Calculated properties

- potassium nonachlorodimolybdate(III) (K3Mo2Cl9) [No. 176]: r2SCAN+U+rVV10 average Bader charge of K 0.89 e, average Bader charge of Mo 1.70 e, average Bader charge of Cl -0.67 e